DFT results

| Crystal | Space group | System | Theory | Result |
|---|---|---|---|---|
| monoclinic TiMgCu2O4 | P2/m, monoclinic | temperature: 300 | r2SCAN+U | c-axis lattice thermal conductivity at room temperature from the Boltzmann transport equation with r2SCAN+U 12.61 W m-1 K-1 |
| tetragonal PdBa2 | I4_1/amd, tetragonal | (101) slab | PBEsol | E_vac − E_F 2.30 eV |
| orthorhombic Pb2Tl2O3 | Pnna, orthorhombic | temperature: 300 | Boltzmann equation in PET-MAD, on a structure that the potential relaxed and DFT didn't | off-diagonal fraction κ_OD/κ_L at room temperature (phonon Boltzmann transport, MLFF) 30.98 %; 4ph share of the total scattering rate of heat-carrying phonons at room temperature (phonon BTE with an ML potential) 13.1 %; phonon mean-free-path at a normalised accumulated thermal conductivity of 0.5 at room temperature (Peierls–Boltzmann equation, ML interatomic potential) 9.5 nm; BTE-calculated a-axis lattice thermal conductivity κ_L at room temperature using a machine learning potential (MLP) 1.02 W m-1 K-1; κ_lat along the b axis at room temperature from the phonon Boltzmann equation with a machine-learned potential 0.61 W m-1 K-1; lattice thermal conductivity along [001] at room temperature obtained by solving the BTE with MLIP force constants 0.58 W m-1 K-1 |
| 4H-AlN | P63mc | - | r2SCAN | maximum thickness-extensional electromechanical coupling k_t² 2.9 %; maximum longitudinal piezoelectric strain coefficient 2.8 pC/N; piezoelectric coefficient e_33 along the direction of its maximum 0.99 C m⁻²; largest thin-film transverse piezoelectric coefficient e31,f 0.64 C m⁻²; g_33,max 35.3 mV m/N; maximum energy harvesting figure of merit e31,f²/ε 5.2 GPa |
| rhombohedral AlCrB2O6 | R-3, rhombohedral | - | r2SCAN | formation energy -2.74 eV atom⁻¹ |
| triclinic TaTi5Hf5CoCa4O28 | P1, triclinic | - | DD-r2SCANH with spin-orbit coupling | DD-r²SCANH E_g(min. direct) − E_g(fundamental) 0.02 eV |
| LaPd4Au | F-43m | (111) surface | r2SCAN | E_surf 1.25 J/m^2 |
| monoclinic Ir3Sr2O8 | C2/m, monoclinic | (111) slab | r2SCAN | E_surf 0.99 J/m^2 |
| CsScHf7O16 | P1 | (102) surface | r2SCAN | E_surf 1.04 J/m^2 |
| Mg(C2H3O2)2·2H2O | C2/c | - | r2SCAN+rVV10 | cell volume per atom 8.7 Å3/atom |
| orthorhombic LuLiF4 | Pbcn, orthorhombic | - | r2SCAN | formation energy -3.87 eV atom⁻¹ |
| KVWO6 | Pna21 | - | DD-r2SCANH with spin-orbit coupling | calculated electronic band gap 4.44 eV |